First-principles data

a-HfO₂ slab with 6.7 surface OH per nm², thiophene adsorbed, surface cell area 1.19 nm² by r²SCAN+rVV10 (remark: one patch of a glass that a learned potential made) => minimum S(molecule)–Hf(surface) distance 3.26 angstrom, net Bader charge of the adsorbed molecule 0.01 e